Computed values

formula	symmetry	theory	remark	result
Pd2Pt3Rh2	C2/m	DFT (r2SCAN)	-	nearest-neighbour Rh–Pt distance 2.71 Å; nearest-neighbour Rh–Pd distance 2.73 Å; nearest-neighbour Pd–Pt distance 2.75 Å
Pt2Sc3	R-3	DFT (r2SCAN)	-	CIELAB lightness 77; redness (a*) 2; CIELAB b* 12; CIELAB chroma C* 12
Al2Cu4MgTi	P4/mmm	DFT (r2SCAN)	-	reflectivity at 450 nm 50 %; reflectivity at 550 nm 49 %; reflectivity at 633 nm 54 %; reflectivity at 650 nm 55 %
FeRu2(CO)6Cl6·8H2O	P-1	r2SCAN+U+rVV10	-	VBM offset between the two spin channels 1.16 eV; spin splitting between the conduction band edges 0.00 eV
C7H4N2O2	P2_12_12_1	r2SCAN+rVV10	-	E_f 0.09 eV/atom
C28H26N4O10S2	P-1	r2SCAN+rVV10	-	per-atom electron population of the occupied N(2p) states 3.3; VBM-referenced center of mass of the occupied N 2p partial DOS -5.28 eV; per-atom electron population of the occupied S(3p) states 3.8; VBM-referenced center of mass of the occupied S 3p partial DOS -3.62 eV
La3S6Sc	R-3	r2SCAN+rVV10	-	cell volume per atom 27.4 Å³ per atom
GaNbS2	P-6m2	DFT (r2SCAN)	metallic, and in good metals electrons carry most of the heat	bulk modulus divided by modulus of rigidity 1.47; P-wave velocity V_P 4.57 km s⁻¹; transverse speed of sound 2.73 km s⁻¹; average elastic wave velocity v_m 3.02 km s⁻¹; θ_D 333 K; minimal lattice thermal conductivity (k_min) 0.77 W/m·K